compound  symmetry  case  method  Bader charge of Sr (ground state) [e]
rhombohedral LaAlO3  R-3c  Mg on Al's site next to Sr on La's site, charge 0, atom: Sr with 12 O at 2.58 to 2.89 Å and 2 Al at 3.24 to 3.25 Å, part of the defect  r²SCAN  1.61